First-principles data

SnSi3 in P3m1, -2.4% biaxial strain in the (0001) plane, other dimensions held
functional: DFT-PBEsol
strain energy E_s: 16.19 meV per atom
mean biaxial stress (tension positive): -4.807 GPa